At the r2SCAN level, B3Mn7 (No. 186) shows a Mn 3d projected DOS at the Fermi level (states/eV per Mn atom) of 0.61 and a B 2p projected DOS at the Fermi level (states/eV per B atom) of 0.18. At the r2SCAN level, Ir4Mg3W (No. 123) shows a N(E_F) of 0.16 per eV per atom. At the r2SCAN level, AgFeNi6 (No. 123) shows a V_zz(Fe) of -0.48 ×10²¹ V/m², a η_Q(Fe) of 0.00, a V_zz(Ag) of 0.16 ×10²¹ V/m² and a η_Q(Ag) of 0.00. At the r2SCAN+rVV10 level, CsErNb6Br18 (P-31c) shows an electron eff. mass (ab plane) of 15 mₑ and a c-axis electron effective mass of 3.7 mₑ. According to r2SCAN, YMg4Au2 (P42/mnm) has a reflectance at a wavelength of 450 nm of 61 %, a reflectance at a wavelength of 550 nm of 72 %, a reflectance at a wavelength of 633 nm of 76 % and a reflectance at a wavelength of 650 nm of 76 %. According to r2SCAN, TiCrB4 (P6/mmm) has a magnetic moment at the Ti site of -0.08 μ_B and a magnetic moment at the Cr site of 2.05 μ_B. According to r2SCAN+U, CaO8P2U (No. 62) has a n(O 2p) per atom summed over filled states of 5.0 and an O 2p-band center vs. VBM (occupied states) of -4.08 eV. At the r2SCAN level, CaRh3SnGe (P-6m2) shows a N(E_F) of 0.39 per eV per atom. At the r2SCAN+U+rVV10 level, Ga2I8Mn (No. 12) shows a heat of formation of -0.6 eV/atom. At the r2SCAN level, Ba2PtZn2 (No. 12) shows a color coordinate L* of 77, a CIELAB a* of -1, a CIELAB yellow-blue coordinate b* of 12 and a CIELAB chroma C* of 12. At the r2SCAN level, Ba2CeO6Ti (No. 12) shows a n(Ti 3d) per atom summed over filled states of 1.9, a Ti 3d-band center vs. VBM (occupied states) of -2.63 eV, a n(O 2p) per atom summed over filled states of 5.0 and an O 2p-band center vs. VBM (occupied states) of -1.62 eV. At the r2SCAN level, N3Sr3W (No. 176) shows a V_zz(Sr) of 3.96 ×10²¹ V/m², a η_Q(Sr) of 0.25, a magnitude of the Sr quadrupole coupling constant of 29.2 MHz, a highest nuclear quadrupole resonance frequency of strontium of 4.85 MHz, a V_zz(W) of 78.6 ×10²¹ V/m² and a η_Q(W) of 0.00. At the r2SCAN level, VFe2Rh (P4/mmm) shows a resistivity–mean free path product along the worst axis of 10.5 ×10⁻¹⁶ Ω m² and a spin polarisation of the current of -53 %. At the r2SCAN+U+rVV10 level, NiO6S2 (No. 146) shows a maximum sphere-projected spin moment of 1.75 μ_B. According to r2SCAN, Ca3NPd (No. 221) has a Ca 3d projected DOS at the Fermi level (states/eV per Ca atom) of 0.37, a Pd 4d projected DOS at the Fermi level (states/eV per Pd atom) of 0.061 and a N 2p projected DOS at the Fermi level (states/eV per N atom) of 0.15. According to r2SCAN+U, MnO6TaZr (No. 102) has an average electron effective mass of 33.00 mₑ.